Calculated properties

4H-carborundum (No. 186), Cr substitutional on C (Cr_C), 4H structure, Cr relaxed from the quasi-cubic C site to an interstitial-like position next to the vacancy, defect charge +1, 3 unpaired spins, no electron-phonon scattering, defect density 1e20 cm^-3, 300 K, BTE-RTA by HSE06 (partly with r²SCAN force constants) + T-matrix and Boltzmann transport (remark: the same calculation in r2SCAN missed its lab check on dopants that give free carriers; the defect's scattering is probably a little low; leaves out scattering by the defect's spin or reorientation; from a small supercell, whose images affect the defect strongly) -> frequency at which the cumulative κ_L reaches 50% of its total 2.3 THz, Λ_ph at 50% cumulative κ_ph 2200 nm
IGZO (No. 160), Sb substitutional on Ga (Sb_Ga), ordered model, q = +2, n_def = 1×10²⁰ cm⁻³, T = 300 K, BTE-RTA without phonon-carrier scattering by HSE06 (partly with r²SCAN force constants) + T-matrix and Boltzmann transport (remark: the same calculation in r2SCAN missed its lab check on dopants that give free carriers; the defect's scattering is probably a little low; the real, disordered material conducts heat much less well) -> frequency at which the cumulative κ_L reaches 50% of its total 1.7 THz, Λ_ph at 50% cumulative κ_ph 210 nm
beta-gallium sesquioxide, As substitutional on Ga (As_Ga), RTA solution at 300 K for 1 × 10²⁰ charge-neutral defects per cm³ on octahedral gallium sites by HSE06 (partly with r²SCAN force constants) + T-matrix and Boltzmann transport (remark: the same calculation in r2SCAN missed its lab check) -> frequency at which the cumulative κ_L reaches 50% of its total 2.1 THz, Λ_ph at 50% cumulative κ_ph 77 nm
zinc-blende GaAs (F-43m), N on As's site, neutral, 1e20 defects/cm³, 300 K, relaxation-time approximation by r²SCAN + T-matrix and Boltzmann transport (remark: this method missed its lab check) -> frequency at which the cumulative κ_L reaches 50% of its total 1.5 THz, Λ_ph at 50% cumulative κ_ph 280 nm